Computed values

crystal	symmetry	functional	real dielectric function ε1(633 nm)	imaginary dielectric function ε2(633 nm)
Sr2AgAu4Ga3	P-4m2	DFT-r2SCAN	-15	14
intermetallic Mg₂Ag₄Zn₃	C2/m, no. 12	DFT-r2SCAN	-11	11
intermetallic ZrMnFe	Imma, no. 74	DFT-r2SCAN	1.8	29
intermetallic Sc₈OsAg₂	C2/m, no. 12	DFT-r2SCAN	4.5	16